Computed values

Compound	Space group	System	Method	Remark	Result
lone Fe ad-atom on W(211)	-	-	r²SCAN+rVV10	this method missed its lab check on metal adatoms; the program warned about an electronic state; the slab's magnetism may be an artefact	adsorption energy relative to the free atom (negative = bound) -4.909 eV
GaN with Si3N4 films on its polar faces	-	N atom (bonded to 4 Ga at 1.90 to 2.01 Å; 2.3 Å from the defect's centre; 6.0 Å into the GaN from the interface at the N face (000-1) of GaN) at interstitial H (charge -1; 4.6 Å into the GaN from the interface at the N face (000-1) of GaN) in a stack	r²SCAN ΔSCF on HSE06 geometries	atoms' shifts narrowly missed their lab check; one small model of the interface	ΔE_B(N 1s) relative to the same atom in the defect-free system -0.69 eV
pristine Pd(111)	-	N atom (bonded to 2 C and Si, and to Pd of the surface; one of 2 alike) of intact adsorbed SiMe2(NMe2)2, surface coverage 0.95 nm⁻²	RPBE ΔSCF on r²SCAN+rVV10 geometries	its lab check passed, but had no case like this	N 1s BE (vs. E_F, one-point calibration to experiment) 399.13 eV
amorphous In-Zn-O with In:Zn = 2:1	-	Zn atom (bonded to 4 O; 2.20 Å from the defect) at an O vacancy holding one H (charge +1; as H on metal; the missing O was bonded to 2 In and 2 Zn; nearest metals Zn at 2.2 Å, Zn at 2.3 Å, In at 2.3 Å, In at 2.6 Å and In at 3.0 Å)	r²SCAN	such values missed their lab check; a learned potential made the glass	nuclear quadrupole coupling constant C_Q of ⁶⁷Zn 25.1 MHz; electric field gradient asymmetry parameter 0.76
ordered Mg0.75Cd0.25Te	P-43m	Li interstitial (Li_i), chemically ordered alloy	HSE06	the guest may have taken a host atom's site; this charge state isn't settled	d_min(Li–Te), q = -1 2.65 Å
Si(001)-2×1, clean, simulated with four surface dimers per cell	-	neutral Pb atom on Si's site, cell cross-section 1.18 nm² parallel to the surface	RPBE//r²SCAN+rVV10	r2SCAN+rVV10 missed its lab check	E_seg(9→1), top layer, negative = favourable -1.91 eV; E_seg(9→2), negative = favourable -0.65 eV; E(layer 3, between dimer rows) − E(layer 9) -0.45 eV; E(layer 3, under a dimer row) − E(layer 9) -0.25 eV; E_seg, 9th → 4th layer, between dimer rows (negative if favorable) -0.29 eV; ΔE(9→4) under a dimer row, negative when favorable 0.05 eV
reaction Hdmap* → dmap* + H* on Al-terminated Ni2Al3(10-11)	-	Hdmap: 1-dimethylamino-2-propanol, dmap: 1-dimethylamino-2-propoxide	r²SCAN+rVV10//rev-vdW-DF2	not checked against measurements	reaction energy at infinite separation of the adsorbed species -1.76 eV
amorphous Si2N2O with surface concentrations [NH2] = 1.7 nm⁻², [OH] = 3.4 nm⁻² and [NH] = 3.4 nm⁻²	-	etch step (*NH)(*O)Si(OH)2 + H2O(g) → (*NH)Si(OH)3 + *OH (H2O breaking the Si-O back bond; once the site has reacted with 1 H2O), Si site with initial Si-O bond lengths of 1.62, 1.63 and 1.66 Å and Si-N of 1.71 Å, cleavage of the 1.66 Å bond, 1.18 nm² surface cell	transition-state theory on HSE06-D3(BJ)//r²SCAN+rVV10	r2SCAN+rVV10 missed its lab check on barriers; its edge-sharing tetrahedra may be unusually reactive; one patch of a glass that a learned potential made; one site of one small amorphous model; the surface is metastable, as it has a lower form	log10 of the rate of passage through the TS in s⁻¹ per free site from the gas-phase reactant at 1 Torr and 250 °C -12.0; log10 of the rate of passage through the TS in s⁻¹ per free site from the gas-phase reactant at 1 Torr and 600 °C -6.3; log10(k/s⁻¹) for barrier crossing from the adsorbed state at 25 °C -23.5; log10(k/s⁻¹) for barrier crossing from the adsorbed state at 250 °C -8.1; log10(k/s⁻¹) for barrier crossing from the adsorbed state at 600 °C 0.0
pristine Ni(111)	-	surface Ni atom (bonded to 9 Ni, and to Cl of the adsorbate; level with the adsorbate-free surface's top heavy atom; one of 7 alike) beside the adsorbed product of the step MoCl5 → MoCl4* + Cl*, surface coverage 1.20 nm⁻²	r²SCAN+rVV10	the product may have lower forms	lower end of the Ni–Ni bond-length range 2.43 Å; maximum Ni–Ni bond length 2.51 Å; Ni–Cl bond length to the adsorbate 2.58 Å
monoclinic zirconia	P2_1/c	Bi dopant on a Zr site (Bi_Zr), charge 0, spin 1/2, about C1 symmetry, nucleus: O with 2 Zr at 2.07 to 2.09 Å and 1 Bi at 2.20 Å, 2.2 Å from the atom with the most spin	r²SCAN on HSE06 geometries	this charge is never the stable one; in a test radical the isotropic part was over 25% off the all-electron value	isotropic ¹⁷O hyperfine constant A_iso -16.9 MHz; ¹⁷O dipolar hyperfine coupling T (A∥ = a_iso + 2T) -12.8 MHz
dissociation of Ru(cyclo[CH2CHCHCHCHCH])(C6H6)* into Ru(C6H6)* and cyclo[CH2CHCHCHCHCH]* on Al/Ru-terminated RuAl(110)	-	-	harmonic transition-state theory on rev-vdW-DF2	this method missed its lab check on barriers	log10 of the reverse rate constant in s⁻¹ at 300 °C, per site at unit coverages -0.4
wurtzite GaN	P63mc	Al on Ga's site next to Fe on Ga's site, charge 0, spin 5/2, about C1 symmetry, nucleus: Ga with 4 N at 1.94 to 1.95 Å, 3.2 Å from the atom with the most spin, mean of 2 alike	r²SCAN on HSE06 geometries	-	∫(ρ↑ − ρ↓) dV over the atom's Voronoi cell 0.011 electrons
two-HF pathway for Ga–O cleavage in the Ga(OH)2(H2O)-OGa(OH)2(H2O) model of Ga2O3 in aqueous solution	-	pathway with the new ligand coordinating to the metal first, 3 additional explicit waters, preformed etchant complex at 1 mol/L	r²SCAN-D4/SMD//B3LYP-D4	this method missed its lab check; the metal has fewer neighbors than in many solids, so may react far more easily than its film; the metal may hold too few waters; ωB97M-V's barriers on metals are below measured ones; forms with a further bridge, which can be much lower, were left out	ΔG‡ at 25 °C (maximum rise in G from the reactants or any prior minimum) 32.8 kJ mol⁻¹; log10 of the Eyring rate constant per bond (s⁻¹) at 25 °C and 1 M preassociated etchant 7.0
bixbyite In2O3	Ia-3	Ir on In's site, charge +3, spin 3/2, on the In site with 6 O at a mean 2.18 Å, about S6 symmetry, nucleus: In with 6 O at 2.12 to 2.26 Å, 6.12 Å from the atom with the most spin, mean of 6 alike	DD-PBE0 on HSE06 geometries	the isotropic part lacks core polarization	A_iso(¹¹⁵In) -2.01 MHz; anisotropic ¹¹⁵In hyperfine interaction constant b (A∥ = a + 2b) 0.11 MHz
Mn substituting for Sc at the coincidence interface of Al3Sc(111) with Ta-terminated WC-type TaN(0001)	-	one solute atom per 0.87 nm², matched at 1:4 surface cells, rotated by 0°, TaN strained by -1.6% and -1.6%	RPBE	not checked against measurements; an idealized interface, with no sites tried inside the TaN	min E_seg vs. substitutional solute in bulk Al3Sc (E_seg < 0: segregation favored) -0.53 eV
niobium arsenide	I4_1md	unsupported (112) film with a thickness of 0.68 nm, made, 6-atomic-layer slab with inequivalent surfaces, ordered O overlayer adsorbed on the Nb-terminated top at a coverage of 3.2 atoms nm⁻², current in the [11-1] direction at 300 K	PBEsol on rescaled r²SCAN geometries	not checked against measurements; functionals differ widely on its moments	ballistic conductance per unit width 2.36 G₀/nm; area-specific ballistic conductance G_bal/A 0.271 ×10¹⁵ S/m²; ballistic conductance per unit area normalised by its bulk value 8.33; fraction of bulk conductivity at the same constant scattering time 4.79; ballistic conductance relative to the clean film along the same crystal direction 0.647
gas-phase insertion pathway from Si(CH3)4 + SiF2 to CH3Si(CH3)2SiF2CH3	-	-	transition-state theory with Eckart tunneling on PBE0-D3(BJ)//ωB97X-D3(BJ)	the same calculation in ωB97M-V missed its lab check on rates; may be far slower at low pressure	log₁₀[k_∞(100 °C)/(cm³ molec⁻¹ s⁻¹)] -31.0; log₁₀[k_∞(200 °C)/(cm³ molec⁻¹ s⁻¹)] -27.5; log₁₀[k_∞(300 °C)/(cm³ molec⁻¹ s⁻¹)] -25.2; log₁₀[k_∞(400 °C)/(cm³ molec⁻¹ s⁻¹)] -23.6
the transition state of the gas-phase ligand exchange GaH2(CH3) + AlH3 → GaH3 + AlH2(CH3)	-	singlet path	ωB97X-D3(BJ)	-	magnitude of the imaginary wavenumber 354 cm-1; Ga···Al separation in the additional bonding contact between the reactants 2.57 Å; MBO of the extra Ga–Al bond between the two reactants 0.35; H···Al separation in the additional bonding contact between the reactants 1.67 Å; MBO of the extra H–Al bond between the two reactants 0.60; sum of Hirshfeld charges on the atoms of the first reactant -0.01 e
gas-phase dissociative electron attachment e⁻ + Hf(allyl)(NMe2)3 → Hf(NMe2)3⁻ + allyl	-	-	PBE0-D3(BJ)//ωB97X-D3(BJ)	not checked against measurements	0 K thermochemical limit for the reaction 2.76 eV
non-crystalline In–Ga–Zn oxide with [In]:[Ga]:[Zn] = 4:1:1	-	O atom (bonded to 4 In at 2.11 to 2.31 Å), defect-free, melt-quenched sample 6	r²SCAN with semicore states	such values missed their lab check; a learned potential made the glass	¹⁷O quadrupole coupling constant (C_Q) 2.21 MHz
the reaction Sc(Me-amd)Cp2* → ScCp2* + Me-amd* on Al/Sc-terminated Al3Sc(111) precovered with 10.3 Sc per nm²	-	2.03 nm² cell, Me-amd: N,N'-dimethylacetamidinate	RPBE//rev-vdW-DF2	the barrier may be far too high, as the path may not begin at the reactant's lowest pose	E_TS relative to the gas-phase reactant 0.09 eV
alpha-alumina	-	Mg–Zn defect pair (Mg_Al–Zn_Al), charge 0, spin 1, about C1 symmetry, nucleus: Mg with 6 O at 1.93 to 2.07 Å, part of the defect, 1.99 Å from the atom with the most spin	r²SCAN on HSE06 geometries	the isotropic part lacks core polarization	isotropic hyperfine constant a(²⁵Mg) 1.46 MHz; anisotropic ²⁵Mg hyperfine coupling constant b (A∥ = a + 2b) 0.10 MHz
monoclinic HfO2	P21/c	Mg on Hf's site next to Nb on Hf's site, charge -2, spin 1/2, about C1 symmetry, nucleus: Nb with 7 O at 1.92 to 2.31 Å, part of the defect and with the most spin	HSE06	transition-metal guests' couplings missed their lab check; much of the isotropic part may be the PAW potential's error; the PAW potential put a test molecule's isotropic part far off; the orbital term is left out, and may be large	isotropic part of the ⁹³Nb hyperfine tensor -251 MHz
non-crystalline In–Ga–Zn oxide with [In]:[Ga]:[Zn] = 1:4:1	-	Zn atom (bonded to 4 O; 2.25 Å from the defect) at an O vacancy holding two H (charge 0; as two H on metals; the missing O was bonded to 1 In, 1 Ga and 1 Zn; nearest metals Zn at 2.1 Å, Ga at 2.2 Å, In at 2.6 Å, Ga at 2.8 Å and Zn at 3.1 Å)	r²SCAN	such values missed their lab check; a learned potential made the glass	nuclear quadrupole coupling constant C_Q of ⁶⁷Zn 14.0 MHz; electric field gradient asymmetry parameter 0.83
MgO	Fm-3m	Al on Mg's site next to B on Mg's site, charge +1, spin 1/2, about Cs symmetry, nucleus: O with 1 B at 1.53 Å and 5 Mg at 2.09 to 2.38 Å, 1.53 Å from the atom with the most spin	HSE06	-	¹⁷O principal hyperfine coupling constant (smallest in magnitude) -56.4 MHz; principal component of A(¹⁷O) with the second-largest magnitude -56.8 MHz; largest-magnitude principal value of the ¹⁷O hyperfine tensor -74.5 MHz; core-polarisation term of the isotropic ¹⁷O HFCC 2.75 MHz
amorphous In-Ga oxide (In:Ga = 1:1)	-	O atom (neighbours Ga at 1.92 Å (which has 5 O), Ga at 1.99 Å (6 O), Ga at 2.11 Å (5 O), In at 2.30 Å (4 O); 3.49 Å from the defect) at an O vacancy holding one H (charge 0; as H on metal; the missing O was bonded to 1 In and 2 Ga; nearest metals Ga at 2.0 Å, Ga at 2.3 Å, In at 2.4 Å, In at 2.7 Å and In at 3.5 Å)	LAK on r²SCAN geometries	not checked against measurements; a learned potential made the glass; this form is never the stable one in HSE06	¹⁷O isotropic hyperfine coupling constant -47.1 MHz; principal ¹⁷O hyperfine coupling constant of smallest magnitude -35.1 MHz; ¹⁷O hyperfine coupling A_yy (intermediate-magnitude principal value) -35.1 MHz; ¹⁷O hyperfine principal value (largest in magnitude) -71.1 MHz
clean NiSi(010) (Pnma setting, b the shortest axis)	-	F atom (in F2S; bonded to S; F-S 1.63 Å) of reacted SF4 (split into F2S (on Ni) and 2 × F (on Si)), surface coverage 0.89 nm⁻²	r²SCAN on r²SCAN+rVV10 geometries	the thin slab distorts; the surface is metastable, as it has a lower form; other products may be lower	ground-state QTAIM charge of F -0.64 e; Bader atomic charge q(F) in the core-hole final state, hole charge counted 0.01 e; core-hole-induced increase in the adsorbate's Bader electron count (overestimates CT) 0.80
α-PdCl2(110)	-	reaction Pd(CH3CN)* + CH3CN(g) → Pd(CH3CN)2* at a top Pd atom (originally bonded to 4 Cl), 1.55 nm² cell	r²SCAN+rVV10	not checked against measurements; a state may be metastable	reaction energy for uptake of the ligand -0.74 eV
hafnium carbide	Fm-3m	under (001)[110] shear, all other stress components relaxed	RPBE	-	true stress in shear at 21% strain 27.7 GPa; true stress in shear at 24.5% strain 28.9 GPa; true stress in shear at 28% strain 28.7 GPa; true stress in shear at 31.5% strain 27.5 GPa
pristine Rh(111)	-	ordered monolayer of the carboxylic acid C12H24O3 (R-COOH → RCOO* + ½ H2, R = 11-hydroxyundecyl), molecular coverage 4.6 nm⁻², 2 per periodic cell	optB88-vdW on rev-vdW-DF2 geometries	this kind of calculation missed its lab check; such changes were mostly too negative; noisy by about 0.05 eV	ΔΦ -2.14 eV
non-crystalline In–Ga–Zn oxide with [In]:[Ga]:[Zn] = 2:3:1	-	O atom (bonded to 2 In and 1 Ga at 1.81 to 2.18 Å), defect-free, melt-quenched sample 7	r²SCAN with semicore states	such values missed their lab check; a learned potential made the glass	¹⁷O quadrupole coupling constant (C_Q) 4.61 MHz
amorphous In-Ga-O with In:Ga = 1:5	-	O atom (bonded to 3 Ga; 2.72 Å from the defect) at an O vacancy holding one H (charge +1; as H on metal; the missing O was bonded to 3 Ga; nearest metals Ga at 1.8 Å, Ga at 2.0 Å, Ga at 2.1 Å, Ga at 3.1 Å and Ga at 3.6 Å)	r²SCAN	such values missed their lab check; a learned potential made the glass	¹⁷O quadrupole coupling constant (C_Q) 4.97 MHz; electric field gradient asymmetry parameter 0.45